First-principles data

Compound & System & Method & Remark & Nuclear quadrupole coupling constant C_Q of ¹⁷O [MHz] & η (EFG) \\
\hline
low-density non-crystalline InGaZnO$_{4}$ (mass density 5.24 g/cm³) & O atom (of a hydroxyl; neighbours Zn at 1.95 Å (which has 4 O), Zn at 2.07 Å (4 O), In at 2.35 Å (6 O); H at 0.969 Å; 0.97 Å from the defect) at interstitial H (charge +1; as a hydroxyl; nearest metals Zn at 2.4 Å, Zn at 2.5 Å, In at 2.7 Å, Ga at 3.5 Å and In at 3.6 Å) & DFT (r2SCAN) & such values missed their lab check; a learned potential made the glass & -6.51 & 0.31 \\